Computed values

[rev-vdW-DF2] InS (P63/mmc): formation energy = -0.55 eV per atom [measured: InS (Pnnm): formation enthalpy = -138.1 kJ/mol (298.15 K)]
[r²SCAN] Ca2Au7Al3 (P2/m): formation energy = -0.59 eV per atom
[r²SCAN] AuCoO2 (No. 194): formation energy = -0.93 eV per atom
[r²SCAN] Ga4Sm9 (No. 87): formation energy = -0.47 eV per atom
[r²SCAN] pyrite-type zinc peroxide: formation energy = -0.89 eV per atom [measured: formation enthalpy = -300 kJ/mol]
[r²SCAN] Sc5Se5Si (No. 8): formation energy = -1.71 eV per atom
[r²SCAN] Ag3In2 (No. 164): formation energy = -0.03 eV per atom
[r²SCAN] N4NiTi6 (No. 63): formation energy = -1.57 eV per atom
[r²SCAN] Ga2NiSc (No. 63): formation energy = -0.69 eV per atom
[r²SCAN] Nb2O6Sc (No. 136): formation energy = -3.12 eV per atom
[PBEsol] NbSiZr (No. 139): formation energy = -0.81 eV per atom
[r2SCAN+U] hollandite-type manganese dioxide: formation energy = -1.83 eV per atom [measured: MnO2 (phase not stated): formation enthalpy = -520 kJ/mol (298 K)]
[r2SCAN+U] DyCrO3 (Pnma): formation energy = -3.26 eV per atom
[r2SCAN+U+rVV10] MoOBr3 (molybdenum oxytribromide) (No. 14): formation energy = -0.96 eV per atom [measured: MoOBr3 (phase not stated): formation enthalpy = -464 kJ/mol, or -0.962 eV/atom]
[HSE06+D3] orthorhombic palladium diselenide: formation energy = -0.37 eV per atom
[r²SCAN] Hg3(AsO4)2 (mercury(II) arsenate) (No. 166): formation energy = -0.83 eV per atom [measured: Hg3(AsO4)2 (P21/c): formation enthalpy = -1271 kJ/mol (298 K)]
[r2SCAN+rVV10] Nb5Se2 (No. 139): formation energy = -0.53 eV per atom
[r2SCAN+U] Cr2GeO8Se (No. 65): formation energy = -1.66 eV per atom
[r²SCAN] AgAlCd2Te4 (No. 121): formation energy = -0.50 eV per atom
[r2SCAN+U] CrO4Zr (No. 15): formation energy = -2.89 eV per atom
[r²SCAN] Hf3KTe6 (No. 12): formation energy = -1.07 eV per atom
[r²SCAN] spinel hafnium(IV) nitride: formation energy = -1.86 eV per atom
[r2SCAN+U+rVV10] Cl2ITi (No. 2): formation energy = -1.57 eV per atom
[r²SCAN] Cd2GeSiP4 (I-4): formation energy = -0.23 eV per atom